Computed values

| Formula | Space group | Theory | Remark | ΔE_mix vs. P21/c Sr₂PbSnO₆ and P21/c Ca₂PbSnO₆ [meV atom⁻¹] |
|---|---|---|---|---|
| Sr3CaPb2Sn2O12 | P1 | optB86b-vdW | doubtful: it includes the strain energy of another functional's geometry | 5.999 |